Simulation summary

When CaCuPtGe2 (I-4m2) is calculated with OFR2 (remark: doubtful: it includes the strain energy of another functional's geometry), the heat of formation is -0.57 eV/atom.
We ran HSE06 on Nb6AsPS12 (Pm, monoclinic) (remark: doubtful: it includes the strain energy of another functional's geometry) and found that its heat of formation is -0.80 eV/atom.
We ran mTASK on the neutral point defect V_Sr in Sn4Mg2Sr (P-1, triclinic) (cell size N_atoms = 28) and found that its DOS near E_F (about ±0.4 eV) is 0.277 states/eV per atom.
We ran PBEsol on Ga3AlCu4Y2 (Amm2, orthorhombic) and found that its crystal density is 6.657 g/cc, its mean nearest-neighbor separation is 2.541 angstrom, its a is 5.739 angstrom, its lattice parameter b is 5.975 angstrom, its unit cell dimension c is 9.721 angstrom and its mean Ga–neighbor distance (5 nearest neighbors) is 2.419 angstrom.
We ran r2SCAN on Zr2PdSi2 (Immm) and found that its a is 3.809 angstrom, its lattice parameter b is 5.405 angstrom and its unit cell dimension c is 8.250 angstrom.
When the (100) surface of IrB (Cmcm) (8.1 Å film) is calculated with r²SCAN+SOC, the γ_surf is 2.55 J m⁻².
When Mg3SSe2(100) (Immm, orthorhombic) (film 5.7 angstroms in thickness) is calculated with LDA, the ionization energy is 4.83 eV.
When NbSn2TeS3Se2 (Cm) is calculated with rVV10, the DOS near E_F (about ±0.4 eV) is 0.321 states/eV per atom and the mixing energy relative to NbSn2S4Se2 and NbSn2Te4Se2 in the C2/m structure is -5.239 meV atom⁻¹.
We ran LDA on AgScTe2(001) (P-421m, tetragonal) (film 9.1 angstroms in thickness) (remark: doubtful: it includes the strain energy of another functional's geometry) and found that its γ_surf is 0.42 J m⁻².
We ran HSE06 on CrV3 (P4/mmm, tetragonal) and found that its calculated band-gap energy is 0.00 eV.
We ran SevenNet-0 (machine-learned potential) on the point defect P_S in Li2K2SSe (P4mm, tetragonal) (1 out of 4) and found that its substitution energy E_sub is 2.58 eV.
When the (110) surface of Ti4VPd3 (P4/mmm) (10.2 Å film) is calculated with GAM (remark: doubtful), the work function Φ is 3.78 eV.
When the point defect Pt_In (site 2 of 2) in γ-InSe (1 out of 14) is calculated with r2SCAN (remark: doubtful: it includes the strain energy of another functional's geometry), the substitution energy E_sub is 2.37 eV.
We ran PBEsol on a neutral C vacancy in Sc4GeC2Bi (P-6m2) (32-atom cell) and found that its DOS near E_F (about ±0.4 eV) is 0.399 states/eV per atom.
We ran PBEsol+SOC on the point defect Cu_Mn in MnMgC2O6 (R-3, rhombohedral) (1 out of 4) (remark: doubtful: the moment doesn't fit the electron count, so bands are partly filled on this k-mesh) and found that its total magnetic moment per cell is 14.66 μ_B, its largest atomic spin magnetic moment is 4.415 μ_B and its magnitude of the largest atomic orbital magnetic moment is 0.004 μ_B.
When Ti2N(10-10) (P-31m, trigonal) (film 11.8 angstroms in thickness) is calculated with r2SCAN, the DOS near E_F (about ±0.2 eV) is 0.713 states/eV per atom.